Computed values

r2SCAN molecular dynamics run on bare Si0.5Ge0.5(100), with buckled dimers (p(2×2)), one impact of a neutral 50 eV Ar atom, incident at 55° from the normal, on a line that passes 1.65 Å from Ge at the top and 1.99 Å from Ge 1.5 Å below the top, slab at 0 K, depths below the host's highest atom, negative above it (remark: one trajectory, not a mean) finished: increase in potential energy at t = 0.8 fs = 0.00 eV, increase in potential energy at t = 5 fs = 0.09 eV, increase in potential energy at t = 9.2 fs = 0.57 eV, increase in potential energy at t = 13.4 fs = 2.06 eV, increase in potential energy at t = 17.8 fs = 4.59 eV, increase in potential energy at t = 22.2 fs = 5.90 eV
r2SCAN molecular dynamics run on initially bare Si(111), with adatoms and rest atoms (2×2), then modified (added H: 15.6 per nm²), recoil ejection of SiH3 from the surface, kick along the outward normal to the group SiH3 as a whole, which has 1 Si-Si bond to the surface and whose Si lies 0.73 Å below the highest atom, 1.54 nm² cell at 0 K, one trajectory after a recoil of 3.928 eV finished: increase in potential energy at t = 12.38 fs = 0.80 eV, increase in potential energy at t = 22.9 fs = 1.54 eV, increase in potential energy at t = 38.3 fs = 2.27 eV, increase in potential energy at t = 60.3 fs = 2.95 eV, increase in potential energy at t = 93.3 fs = 3.53 eV
r2SCAN molecular dynamics run on fluorinated monoclinic HfO2(-111), with 18.3 F per nm², after adding 6.1 HF per nm², one impact of a neutral 50 eV Ar atom, perpendicular impact on a slab at 0 K, lateral offsets of 1.12 Å from H lying 2.2 Å below the uppermost host atom and 0.58 Å from O lying 2.9 Å below it, depth negative above that atom (remark: the total energy wasn't well conserved; one trajectory, not a mean) finished: increase in potential energy at t = 0.8 fs = -0.01 eV, increase in potential energy at t = 5 fs = 0.01 eV, increase in potential energy at t = 9.2 fs = 0.06 eV, increase in potential energy at t = 13.4 fs = 0.08 eV, increase in potential energy at t = 17.6 fs = 0.04 eV, increase in potential energy at t = 21.8 fs = 0.14 eV
r2SCAN molecular dynamics run on amorphous InGaZnO4 (bare surface), one impact of a neutral 25 eV Ar atom, perpendicular impact on a slab at 0 K, lateral offsets of 1.57 Å from Ga lying 1.9 Å below the uppermost host atom and 1.76 Å from O lying 2.2 Å below it, depth negative above that atom (remark: one trajectory, not a mean; a learned potential made the glass) finished: increase in potential energy at t = 1.2 fs = -0.02 eV, increase in potential energy at t = 7.1 fs = -0.01 eV, increase in potential energy at t = 13 fs = 0.12 eV, increase in potential energy at t = 19 fs = 0.71 eV, increase in potential energy at t = 25.1 fs = 3.04 eV, increase in potential energy at t = 30.3 fs = 5.12 eV